Computed values

When a neutral W vacancy (10-fold site) in W2B3 in Imm2 (25-atom cell) is calculated with DFT-LDA, the density of states within about 0.4 eV of the Fermi level is 0.244 states/eV per atom.

When V_Se⁰ (next to 1 Sn, 1 Ti and 1 Zr) in ZrTi2SnSe8 in C2/m (supercell size: 36 atoms) is calculated with rVV10, the density of states within about 0.4 eV of the Fermi level is 0.250 states/eV per atom.

When H_i⁰ in VMo2 in I4/mmm (supercell size: 27 atoms) is calculated with HSE, the density of states within about 0.4 eV of the Fermi level is 0.390 states/eV per atom.

When La_i⁰ in La2ScGe2 in P4/mbm (supercell size: 30 atoms) is calculated with r²SCAN+SOC, the density of states within about 0.4 eV of the Fermi level is 0.821 states/eV per atom.

We ran rev-vdW-DF2 on Ta_W⁰ (site 2 of 3) in TaW3S2Se6 in P3m1 (supercell size: 36 atoms) and found that its density of states within about 0.4 eV of the Fermi level is 0.318 states/eV per atom.

We ran rev-vdW-DF2 on a neutral W vacancy (next to 3 Se and 3 Te) in Ta2W2Se5Te3 in P1 (24-atom cell) and found that its density of states within about 0.4 eV of the Fermi level is 0.444 states/eV per atom.

When Pt_Pd (next to 10 Pd and 2 Te) in Pd7Te in Fm-3m (Pt doping level: 14.3%) is calculated with MS2, the density of states within about 0.4 eV of the Fermi level is 1.090 states/eV per atom.

We ran r²SCAN+SOC on V_Sb⁰ (site 2 of 2) in Y5ZrSb6 in C2/m (supercell size: 36 atoms) and found that its density of states within about 0.4 eV of the Fermi level is 0.334 states/eV per atom.

When ScPt5Ge in P4/mmm is calculated with HSE, the density of states within about 0.4 eV of the Fermi level is 0.264 states/eV per atom.

When TiMo3S5Se3 in P3m1 is calculated with vdW-DF-C09, the density of states within about 0.4 eV of the Fermi level is 0.161 states/eV per atom.

We ran optB88-vdW on Pb_Ga (12-fold site) in LaCu4Ga6 in P-6m2 (substituted fraction x = 1/18) and found that its density of states within about 0.4 eV of the Fermi level is 0.333 states/eV per atom.

We ran r²SCAN-L on Pb_Ag in Mg3Ag2Ga9 in C2/m (substituted fraction x = 1/4) and found that its density of states within about 0.4 eV of the Fermi level is 0.339 states/eV per atom.

We ran DFT-LDA on Pt_Pd (site 2 of 3) in Ba2Pd4SbBi3 in C222 (substituted fraction x = 1/12) and found that its density of states within about 0.4 eV of the Fermi level is 0.518 states/eV per atom.

We ran r²SCAN+rVV10 on Pt5PdCo4Ni2 in Imm2 and found that its density of states within about 0.4 eV of the Fermi level is 0.809 states/eV per atom, its spin polarisation near the Fermi level is -61.03 % and its largest spin moment on one atom is 2.258 μB.

When Te_Se (site 6 of 7) in Ti2Pt2SSe7 in P3m1 (substituted fraction x = 1/21) is calculated with r²SCAN+D3(BJ), the density of states within about 0.4 eV of the Fermi level is 0.302 states/eV per atom.

When Sb substituting for Ge in MnGe2 in I4/mcm (1 in 16) is calculated with GGA-PBEsol, the density of states within about 0.4 eV of the Fermi level is 0.640 states/eV per atom, the spin polarisation near the Fermi level is 4.89 %, the net spin moment of the cell is 11.01 μB and the largest spin moment on one atom is 1.558 μB.

We ran r²SCAN+D3(BJ)-ATM on In_Sn in Ca3PtGa3Sn2 in P31m (substituted fraction x = 1/6) and found that its density of states within about 0.4 eV of the Fermi level is 0.386 states/eV per atom.

When HfGaTl2 in Fmmm is calculated with r²SCAN, the density of states within about 0.4 eV of the Fermi level is 0.346 states/eV per atom.

We ran HSE on V_In⁰ (site 6 of 6) in In3N2As in Cm (supercell size: 36 atoms) and found that its density of states within about 0.4 eV of the Fermi level is 0.089 states/eV per atom.

We ran SOGGA on Cu2SiGeO6 in Pmm2 and found that its density of states within about 0.4 eV of the Fermi level is 0.409 states/eV per atom.

When LaCu2Si2 in Fmmm is calculated with rev-vdW-DF2, the density of states within about 0.4 eV of the Fermi level is 0.281 states/eV per atom.

When Tc2P3 in C2/m is calculated with GGA-PBEsol, the density of states within about 0.4 eV of the Fermi level is 0.315 states/eV per atom.

When Nb_Ti in Ti4Ir7Si6 in Im-3m (substituted fraction x = 1/8) is calculated with r²SCAN, the density of states within about 0.4 eV of the Fermi level is 0.741 states/eV per atom.

When Hf2V2C3N in Pmmm is calculated with r²SCAN+SOC, the density of states within about 0.4 eV of the Fermi level is 0.522 states/eV per atom.